Simulation summary

At the transition-state theory on r²SCAN+rVV10 (no better than guessing on published processes) level, the initial uptake of tricarbonyl(cycloheptatriene)molybdenum after the inhibitor (dimethylamino)trimethylsilane (100 Pa; a full layer wherever it stays) on bare Mo(110) against amorphous Si3N4 having 4.3 NH2 and 4.3 NH sites per nm² (precursor partial pressure 10 Pa) (remark: this method missed its lab check on sticking probabilities; first steps on ideal surfaces, not a film's selectivity; one patch of a glass that a learned potential made; the slab has a lower form; this approach missed its lab check on selectivity; uptake on Mo(110) is rough) shows a log10 of the uptake rate on Mo(110) over that on Si3N4 (150 °C) of 9.3, a log10 of the uptake rate on Mo(110) over that on Si3N4 (250 °C) of 7.1 and a log10 of the uptake rate on Mo(110) over that on Si3N4 (350 °C) of 5.6.